Calculated properties

r2SCAN gives a Mg₂Ni₃Ga(10-17) slab [R-3m, No. 166] (non-spin-polarized) a surface energy of 1.8 J/m^2.

r2SCAN predicts that a ScNi₂Pt₉CuZn₃(011) slab [Pmmm, No. 47] has a surface energy of 1.7 J/m^2.